DFT results

GeTe (Pmma) by rev-vdW-DF2 → E_f 0.05 eV atom⁻¹; vs experimental value: GeTe (R3m): formation enthalpy -33.5 kJ/mol
WCuRu3 (Cm) by r2SCAN → E_f 0.14 eV atom⁻¹